DFT results

r²SCAN+U predicts that RbK₂Mn₂F₇ (space group I4/mmm, #139) has a highest phonon frequency of 492 cm-1, a highest longitudinal phonon frequency at gamma of 473 cm-1, a mean phonon frequency of 191 cm-1, a Debye temperature of the mean phonon frequency of 367 K, a widest phonon gap of 0 cm-1 and a zero point energy of 35.6 meV/atom.
r²SCAN gives Sr3Ga3NbSi2O14 (space group P321) a highest phonon frequency of 1037 cm-1, a highest longitudinal phonon frequency at gamma of 1034 cm-1, a mean phonon frequency of 396 cm-1, a Debye temperature of the mean phonon frequency of 759 K, a widest phonon gap of 66 cm-1 and a zero point energy of 73.6 meV/atom.
r²SCAN+rVV10 gives Rb₂PrCl₅ (space group Pnma, #62) a highest phonon frequency of 257 cm-1, a highest longitudinal phonon frequency at gamma of 257 cm-1, a mean phonon frequency of 129 cm-1, a Debye temperature of the mean phonon frequency of 247 K, a widest phonon gap of 0 cm-1 and a zero point energy of 23.9 meV/atom.
r²SCAN+U gives Ca₂Cr₂O₇ (space group P1̄, #2) (remark: may be too low, without LO-TO splitting) a highest phonon frequency of 964 cm-1.
r²SCAN+rVV10 predicts that BaCa₂P₂ (space group P3̄m1, #164) has a highest phonon frequency of 324 cm-1, a highest longitudinal phonon frequency at gamma of 324 cm-1, a mean phonon frequency of 170 cm-1, a Debye temperature of the mean phonon frequency of 326 K, a widest phonon gap of 8 cm-1 and a zero point energy of 31.6 meV/atom.
r²SCAN predicts that Bi₅Ir₂O₁₂ (space group C2/m, #12) (remark: has imaginary modes; may be too low, without LO-TO splitting) has a highest phonon frequency of 623 cm-1.
r²SCAN predicts that anatase titania (space group I4₁/amd, #141) has a highest phonon frequency of 865 cm-1, a highest longitudinal phonon frequency at gamma of 860 cm-1, a mean phonon frequency of 388 cm-1, a Debye temperature of the mean phonon frequency of 745 K, a widest phonon gap of 0 cm-1 and a zero point energy of 72.2 meV/atom. As measured, TiO2 (rutile, P42/mnm) has a Debye temperature of 760 K.
r²SCAN+rVV10 predicts that C6H16I4N2Pb (space group P21/c) (remark: has imaginary modes) has a highest phonon frequency of 3266 cm-1 and a highest longitudinal phonon frequency at gamma of 3266 cm-1.
r²SCAN predicts that KCuGaF6 (space group P21/c) has a highest phonon frequency of 604 cm-1, a highest longitudinal phonon frequency at gamma of 604 cm-1, a mean phonon frequency of 263 cm-1, a Debye temperature of the mean phonon frequency of 505 K, a widest phonon gap of 0 cm-1 and a zero point energy of 49.0 meV/atom.
r²SCAN gives Sr2SnO4 (space group Pbam) a highest phonon frequency of 634 cm-1, a highest longitudinal phonon frequency at gamma of 634 cm-1, a mean phonon frequency of 294 cm-1, a Debye temperature of the mean phonon frequency of 565 K, a widest phonon gap of 0 cm-1 and a zero point energy of 54.8 meV/atom.
r²SCAN+rVV10 gives KSb₂ (space group C2/m, #12) a highest phonon frequency of 174 cm-1, a highest longitudinal phonon frequency at gamma of 172 cm-1, a mean phonon frequency of 98 cm-1, a Debye temperature of the mean phonon frequency of 188 K, a widest phonon gap of 0 cm-1 and a zero point energy of 18.2 meV/atom.
r²SCAN gives CaCr₂Al₂₀ (space group Fd3̄m, #227) a highest phonon frequency of 417 cm-1, a mean phonon frequency of 238 cm-1, a Debye temperature of the mean phonon frequency of 456 K, a widest phonon gap of 10 cm-1, a zero point energy of 44.2 meV/atom and an isochoric specific heat at 298 K of 0.745 J/(g K).